Calculations on magnesium on the indium site in wolframite-type indium vanadate (in the growth environment that most promotes this defect) with r²SCAN with HSE06 band edges yield a formation energy with Fermi level in mid gap of 1.18 eV.

Calculations on silicon on the titanium site in brookite titanium dioxide (in the growth environment that most promotes this defect) with r²SCAN with HSE06 band edges yield a formation energy with Fermi level in mid gap of 1.15 eV.

Calculations on vanadium on the magnesium site in norsethite barium magnesium carbonate (R-3c, No. 167) (in the growth environment that most promotes this defect) with r²SCAN with HSE06 band edges yield a formation energy with Fermi level in mid gap of 0.69 eV.

With r²SCAN with HSE06 band edges, we obtain for chlorine on the oxygen site in GeNb<sub>2</sub>O<sub>6</sub> (Cc, No. 9) (lattice site 4a (0.06 0.08 0.29), growth environment most favourable for its incorporation) (remark: further charges may be stable) a formation energy with Fermi level in mid gap of 0.74 eV.

Calculations on chlorine on the sulfur site in N<sub>2</sub>S<sub>3</sub>Y<sub>4</sub> (Pnnm, No. 58) (Wyckoff site 4g, x = 0.3, y = 0.8, z = 0, growth conditions minimizing the defect's E<sub>form</sub>) with r²SCAN with HSE06 band edges (remark: further charges may be stable) yield a formation energy with Fermi level in mid gap of -0.56 eV.

Calculations on magnesium on the indium site in Ga<sub>7</sub>InO<sub>12</sub> (P-1, No. 2) (in the growth environment that most promotes this defect) with r²SCAN with HSE06 band edges (remark: further charges may be stable) yield a formation energy with Fermi level in mid gap of 1.11 eV.

With r²SCAN+rVV10 with HSE06 band edges, we obtain for interstitial Se in Ba5Se4S (Immm) (in the growth that favours it most) a formation energy with Fermi level in mid gap of 0.95 eV.

With r²SCAN with HSE06 band edges, we obtain for nickel on the tungsten site in Ca<sub>3</sub>WO<sub>6</sub> (tricalcium tungstate) (R-3, No. 148) (lattice site 3a (0 0 0), growth environment most favourable for its incorporation) a formation energy with Fermi level in mid gap of 2.13 eV.

With r²SCAN with HSE06 band edges, we obtain for chromium on the gallium site in BiGaO<sub>6</sub>Te (P312, No. 149) (in the growth environment that most promotes this defect) (remark: further charges may be stable) a formation energy with Fermi level in mid gap of -0.01 eV.

Calculations on La on Al's site in rhombohedral LaAlO3 (R-3c) (in the growth that favours it most) with r²SCAN with HSE06 band edges yield a formation energy with Fermi level in mid gap of 5.56 eV.

Calculations on barium on the potassium site in Ruddlesden-Popper F<sub>7</sub>K<sub>3</sub>Zn<sub>2</sub> (lattice site 2a (0 0 0), growth environment most favourable for its incorporation) with r²SCAN with HSE06 band edges (remark: further charges may be stable) yield a formation energy with Fermi level in mid gap of -0.73 eV.

Calculations on a barium-on-tellurium antisite in Ba<sub>2</sub>O<sub>9</sub>P<sub>2</sub>Te (P-1, No. 2) (in the growth environment that most promotes this defect) with r²SCAN with HSE06 band edges yield a formation energy with Fermi level in mid gap of 0.95 eV.

With r²SCAN with HSE06 band edges, we obtain for aluminum on the tin site in Ruddlesden–Popper Ba<sub>3</sub>O<sub>7</sub>Sn<sub>2</sub> (in the growth environment that most promotes this defect) (remark: further charges may be stable) a formation energy with Fermi level in mid gap of 1.28 eV.

With r²SCAN with HSE06 band edges, we obtain for the oxygen self-interstitial in BiLuO<sub>3</sub> (C2/c, No. 15) (in the growth environment that most promotes this defect) a formation energy with Fermi level in mid gap of 1.08 eV.

With r²SCAN with HSE06 band edges, we obtain for a chlorine-on-oxygen antisite in ClNbO<sub>8</sub>Pb<sub>2</sub>Se<sub>2</sub> (P2<sub>1</sub>, No. 4) (lattice site 2a (0.33 0.51 0.76), growth environment most favourable for its incorporation) a formation energy with Fermi level in mid gap of 0.82 eV.

With r²SCAN with HSE06 band edges, we obtain for lithium on the cadmium site in CdMg<sub>6</sub>O<sub>8</sub>Zn (P4/mmm, No. 123) (in the growth environment that most promotes this defect) (remark: Its formation energy is below zero at every Fermi level, so either the crystal takes up this defect in bulk, or a competing phase that would limit it isn't listed) a formation energy with Fermi level in mid gap of -1.90 eV.

With r²SCAN with HSE06 band edges, we obtain for La on Ba's site in Ba4TiN4 (P-1) (site 2i at 0.21 0.01 0.06, in equilibrium with the phases into which the crystal would decompose) (remark: further charges may be stable) a formation energy with Fermi level in mid gap of -0.01 eV.

With r²SCAN with HSE06 band edges, we obtain for Hf on Sc's site in SrSc2F8 (C2/m) (in the growth that favours it most) (remark: further charges may be stable) a formation energy with Fermi level in mid gap of -2.43 eV.

With r²SCAN with HSE06 band edges, we obtain for Pb on Zn's site in ZnInGaO4 (R3m) (in the growth that favours it most) (remark: further charges may be stable) a formation energy with Fermi level in mid gap of 0.47 eV.

With r²SCAN with HSE06 band edges, we obtain for silicon on the aluminum site in SrAlF<sub>5</sub> (strontium aluminum fluoride) (P2<sub>1</sub>/c, No. 14) (4e site, x = 0.3, y = 0.21, z = 0.66, in the growth limit that most favours the defect) a formation energy with Fermi level in mid gap of -0.62 eV.

Calculations on aluminum on the silicon site in BaGeO<sub>9</sub>Si<sub>3</sub> (P-6c2, No. 188) (in the growth environment that most promotes this defect) with r²SCAN with HSE06 band edges (remark: further charges may be stable) yield a formation energy with Fermi level in mid gap of 0.68 eV.

Calculations on tungsten on the tantalum site in Ba<sub>3</sub>CdTa<sub>2</sub>O<sub>9</sub> (barium cadmium tantalate) (P-3m1, No. 164) (in the growth environment that most promotes this defect) with r²SCAN with HSE06 band edges (remark: further charges may be stable) yield a formation energy with Fermi level in mid gap of -0.36 eV.

With r²SCAN with HSE06 band edges, we obtain for a vacant oxygen site in Cd<sub>2</sub>MgO<sub>4</sub>Zn (Imma, No. 74) (8i site, fractional coordinates 0.23, 0.25, 0.49, growth regime where this defect forms most readily) (remark: further charges may be stable) a formation energy with Fermi level in mid gap of -0.53 eV.

Calculations on nitrogen on the oxygen site in β-zinc pyrophosphate (2c position, (x, y, z) = (0, 0, 0.5), growth chemical potentials minimizing the defect's E<sub>form</sub>) with r²SCAN with HSE06 band edges yield a formation energy with Fermi level in mid gap of 1.24 eV.

With r²SCAN with HSE06 band edges, we obtain for chlorine on the oxygen site in Mg<sub>3</sub>Nb<sub>6</sub>O<sub>11</sub> (P-3m1, No. 164) (2d position, fractional coordinates 1/3, 2/3, 0.81, growth conditions that best promote this defect) (remark: further charges may be stable) a formation energy with Fermi level in mid gap of 0.89 eV.

With r²SCAN with HSE06 band edges, we obtain for nitrogen on the oxygen site in Hf<sub>2</sub>MgO<sub>5</sub> (Cmcm, No. 63) (8f site at (0, 0.31, 0.07), most favorable growth conditions for the defect) a formation energy with Fermi level in mid gap of 1.31 eV.

Calculations on manganese on the calcium site in Ca<sub>4</sub>O<sub>5</sub>Sr (C2/m, No. 12) (4i site, fractional coordinates 0.4, 0, 0.6, growth regime where this defect forms most readily) with r²SCAN with HSE06 band edges yield a formation energy with Fermi level in mid gap of 0.66 eV.

Calculations on Al on In's site in bixbyite In2O3 (Ia-3) (site 8a at 0 0 0, in the growth that favours it most) with r²SCAN with HSE06 band edges yield a formation energy with Fermi level in mid gap of 0.82 eV.

Calculations on F on O's site in Zr2ON2 (P1) (site 1a at 0.02 0.75 0.03, in the growth that favours it most) with r²SCAN with HSE06 band edges yield a formation energy with Fermi level in mid gap of -0.05 eV.

Calculations on the antimony self-interstitial in Ga<sub>2</sub>PSb (I-42d, No. 122) (in the growth environment that most promotes this defect) with r²SCAN with HSE06 band edges (remark: further charges may be stable) yield a formation energy with Fermi level in mid gap of 3.53 eV.

With r²SCAN with HSE06 band edges, we obtain for Co on W's site in La6WO12 (R-3) (in the growth that favours it most) a formation energy with Fermi level in mid gap of 1.89 eV.

Calculations on F on O's site in wolframite-type ScNbO4 (P2/c) (site 4g at 0.28 0.39 0.06, in the growth that favours it most) with r²SCAN with HSE06 band edges (remark: further charges may be stable) yield a formation energy with Fermi level in mid gap of -0.99 eV.